DFT results

With rev-vdW-DF2, we obtain for the dissociation of adsorbed NH<sub>3</sub> into adsorbed NH<sub>2</sub> and H on Ir(111) with 1.9 preadsorbed Cp ligands per nm² (slab cell with a surface area of 1.61 nm²) (remark: this method missed its lab check on clean surfaces' barriers; the layer has a lower arrangement that the search missed) an activation barrier from the adsorbed reactant of 1.16 eV.

With r2SCAN+rVV10//rev-vdW-DF2, we obtain for the HCOOH* → HCO* + OH* elementary step on rhodium (111) with 1.3 acac ligands per square nanometre (1.57 nm² cell, acac: acetylacetonate) (remark: the same calculation in rev-vdW-DF2 missed its lab check on clean surfaces' barriers; the barrier may be too high, as the path starts above the reactants' lowest state; the slab's lower magnetic state isn't used) an activation barrier from the adsorbed reactant of 0.55 eV and a reverse activation barrier from the separately adsorbed products of 0.77 eV.